Calculations on Sc on Hf's site in HfO2 [Pca21] (charge +1, spin 1, about C1 symmetry, nucleus: O with 2 Hf at 2.03 to 2.13 Å and 1 Sc at 2.13 Å, 2.65 Å from the atom with the most spin) with PBEsol on HSE06 geometries (remark: a lower, rearranged state exists; the electron may be partly the host's own) yield an isotropic part of the ¹⁷O hyperfine tensor of -4.69 MHz, a ¹⁷O anisotropic hfi parameter (A∥ − a)/2 of -7.22 MHz, an oxygen-17 quadrupole coupling constant (QCC) of -0.85 MHz and a Voronoi spin population of the atom of 0.131 electrons.